## CeNi(BO3)2 [R-3]
r²SCAN+U results
theoretical density: 4.95 g/cm3
E_hull (compound itself excluded from the hull): 29 meV per atom

## murdochite-type Mg6MnO8
r²SCAN+U results
theoretical density: 3.73 g/cm3
E_hull (compound itself excluded from the hull): -13 meV per atom

## SrCu2Sn2 [C2/m, No. 12]
r²SCAN results
theoretical density: 6.72 g/cm3
E_hull (compound itself excluded from the hull): -2 meV per atom
cohesive energy per atom: 3.60 eV atom⁻¹
N(EF): 0.37 per eV per atom

## Ca2LaSbO6 [Pc, No. 7], spin-unpolarized
r²SCAN results
theoretical density: 5.31 g/cm3
cohesive energy per atom: 5.69 eV atom⁻¹

## Y3Ir [Pnma]
r²SCAN results
theoretical density: 7.01 g/cm3
E_hull (compound itself excluded from the hull): 2 meV per atom
cohesive energy per atom: 5.47 eV atom⁻¹
N(EF): 0.98 per eV per atom

## β-potassium silanide [Pnma, No. 62]
r²SCAN+rVV10 results
theoretical density: 1.51 g/cm3
E_hull (compound itself excluded from the hull): 45 meV per atom
cohesive energy per atom: 2.75 eV atom⁻¹

## GaV2O5 [P-1]
r²SCAN+U results
theoretical density: 5.09 g/cm3
E_hull (compound itself excluded from the hull): 1 meV per atom

## HfTa3C2 [P-3m1]
r²SCAN results
theoretical density: 14.36 g/cm3
E_hull (compound itself excluded from the hull): 35 meV per atom
cohesive energy per atom: 8.27 eV atom⁻¹
N(EF): 0.38 per eV per atom

## Tl2S [P-3m1]
r²SCAN results
theoretical density: 7.64 g/cm3
cohesive energy per atom: 2.80 eV atom⁻¹
N(EF): 0.016 per eV per atom
experimental value: Tl2S (R-3): cohesive energy = 2.52 eV per atom (heats of formation); Tl2S (carlinite, R-3): density = 8.1 g/cm³

## Sr3CdO4 [Pm-3m, No. 221]
r²SCAN results
theoretical density: 5.66 g/cm3
E_hull (compound itself excluded from the hull): 38 meV per atom

## RbH3P2O6 [P-1]
r²SCAN+rVV10 results
theoretical density: 2.67 g/cm3
E_hull (compound itself excluded from the hull): 45 meV per atom
cohesive energy per atom: 4.50 eV atom⁻¹

## TaCu3 [Fm-3m, No. 225]
r²SCAN results
theoretical density: 11.86 g/cm3
E_hull (compound itself excluded from the hull): 112 meV per atom
cohesive energy per atom: 4.80 eV atom⁻¹
N(EF): 0.34 per eV per atom